## HfZrIr2Co2In2 (space group P-4m2), -2.4% biaxial strain in the (001) plane
LDA results
remark: doubtful
energy relative to the unstrained cell: -1.312 meV/atom
mean in-plane stress, positive in tension: 2.991 GPa

## argentic fluoride (space group Immm), (010) in-plane biaxial strain of +4.5%, no out-of-plane cell relaxation
rev-vdW-DF2 results
density of states within about 0.2 eV of the Fermi level: 0.556 states/eV per atom
mean Fermi velocity: 2.135 10⁵ m/s
energy relative to the unstrained cell: 25.00 meV/atom
mean in-plane stress, positive in tension: 6.343 GPa

## potassium antimony hexafluoride (space group R-3)
SevenNet-l3i5 (machine-learned potential) results
remark: without LO-TO splitting
highest zone-center phonon frequency: 614 cm-1

## InLuO3 (space group R3c)
r²SCAN results
remark: doubtful
hole mass (harmonic mean over directions): 1.910 m_e

## Ni2B3 (space group P63/mmc)
r²SCAN results
volume: 8.3 Å³/atom

## Al2CaBaO5 (space group Cm), in the unit cell of SrCaAl2O5
GGA-PBEsol results
onset of strong absorption (10 per μm): 4.197 eV
reflectance at 589 nm: 12.07 %
refractive index at 589 nm: 2.065
extinction coefficient at 589 nm: 0.000
refractive index at 193 nm: 2.500
extinction coefficient at 193 nm: 0.489

## Ca5P8 (space group C2/m)
r²SCAN results
volume: 22.5 Å³/atom

## GaCuTiMg (space group Pmmm)
PET-OMat-S (machine-learned potential) results
formation energy: -0.20 eV/atom

## ZrSc2MgO6 (space group R3)
GGA-PBEsol results
elastic constant C33: 239.0 GPa
elastic constant C44: 78.32 GPa
Poisson's ratio (Hill average): 0.300
longitudinal speed of sound in a polycrystal: 7.953 km/s
transverse speed of sound in a polycrystal: 4.249 km/s
elastic Debye temperature: 624.9 K

## Ga4Al3InAs6Sb2 (space group Cm), -1.2% uniaxial strain along [100]
PET-MAD-S 1.6 (machine-learned potential) results
volume: 24.9 Å³/atom

## ordered Zn0.5Hg0.5Se0.75S0.25 (space group Pm)
GGA-PBEsol results
shear modulus (Hill average): 20.66 GPa
Young's modulus (Hill average): 55.56 GPa
median energy of the optical transitions: 3.415 eV
Poisson's ratio (Hill average): 0.344
longitudinal speed of sound in a polycrystal: 3.591 km/s
transverse speed of sound in a polycrystal: 1.749 km/s

## Ni4Co5Rh (space group P3m1), (0001) in-plane biaxial strain of -2.25%, no out-of-plane cell relaxation
GGA-PBEsol results
mean distance to the nearest neighbour: 2.412 Å
shortest distance from Ni to its first shell of neighbours: 2.409 Å
longest distance from Ni to its first shell of neighbours: 2.571 Å

## Ag3KF6 (space group Cmmm)
r²SCAN+D3(BJ) results
density of states within about 0.2 eV of the Fermi level: 0.442 states/eV per atom

## AgRbCsAs (space group P21/m)
r²SCAN results
hole mass (harmonic mean over directions): 1.690 m_e

## Co2AgCu (space group R-3m), spins up-up-down-down
GGA-PBEsol results
net magnetic moment: 0.00 μB/atom

## Co3FeSi2 (space group C2/m)
GGA-PBEsol results
calculated band gap: 0.00 eV

## In2PdY6 (space group P-62m)
LDA results
remark: doubtful: it includes the strain energy of another functional's geometry
formation energy: -0.45 eV/atom

## Ba3Cu6SiGe2 (space group C2/m), C2/m order with 56% unlike pairs
r²SCAN results
volume: 21.8 Å³/atom

## SnGe2O6 (space group P-31m)
MACE-MPA-0 (machine-learned potential) results
shear modulus (Hill average): 110.1 GPa
Young's modulus (Hill average): 277.1 GPa
elastic constant C11: 363.0 GPa
elastic constant C12: 134.1 GPa
elastic constant C13: 116.4 GPa
elastic constant C33: 277.2 GPa

## zinc silicon diarsenide (space group Pna21)
HSE results
calculated band gap: 1.75 eV
lab value: ZnSiAs2 (chalcopyrite, I-42d): band gap 1.7 eV (298 K)

## C10H6F6N2O2 (space group P-1)
LDA results
remark: doubtful
hole mass (harmonic mean over directions): 5.778 m_e

## LuGaB2O6 (space group R-3), -3% biaxial strain in the (0001) plane
r²SCAN results
calculated band gap: 5.58 eV

## SiBi4Se7 (space group P-3m1)
rVV10 results
remark: doubtful: the gap is so narrow that the bands may be inverted
mean electron effective mass: 0.13 m_e

## C3Br3N3 (space group C2/c), in the unit cell of C3Cl3N3
LDA results
remark: doubtful
hole mass (harmonic mean over directions): 1.382 m_e

## CoSc2Mg2 (space group I4/mmm), at 8 GPa
GGA-PBEsol results
volume: 17.5 Å³/atom

## Au2SiSe3 (space group Cmc21)
SCAN results
volume: 26.4 Å³/atom

## ordered BaAg2SnSe0.5S2.5Te (space group P1)
M06-SX results
calculated band gap: 1.49 eV

## Cr3HfCN3 (space group P4/mmm)
HSE results
net magnetic moment: 1.07 μB/atom

## Ag2Cs3I (space group P4/mmm)
HSE results
calculated smallest direct gap: 1.294 eV

## MoCu3S4 (space group P-43m), on the lattice of MoCu3Se4
PET-OMat-S (machine-learned potential) results
longitudinal speed of sound in a polycrystal: 3.642 km/s
transverse speed of sound in a polycrystal: 2.316 km/s
elastic Debye temperature: 270.7 K

## ordered Au2Sn0.5Ge0.5Sb (space group Imma), Imma atomic arrangement with 46% mixed pairs
HSE results
remark: doubtful: it includes the strain energy of another functional's geometry
energy relative to the P2/m order: 2.063 meV/atom

## Be4CdS3Te2 (space group Imm2), under +2.25% shear between [001] and [100]
GGA-PBEsol results
hole mass (harmonic mean over directions): 0.433 m_e
energy relative to the unstrained cell: 1.425 meV/atom
shear stress: 1.067 GPa